Computed values

We ran BLYP on PtPdGe2 (Pmc21) (remark: doubtful: it includes the strain energy of another functional's geometry) and found that its ΔH_f is -0.20 eV atom⁻¹.
We ran HSE06@PBE on the (100) surface of ZrSiO4 (I-4m2) (5.6 Å film) and found that its E_vac − E_VBM is 7.15 eV.